DFT results

Q: What does MACE-MPA-0+D3(BJ) (machine-learned potential) give for ferroelectric orthorhombic HfO2?
A: The energy relative to the fluorite structure is -40.72 meV/atom.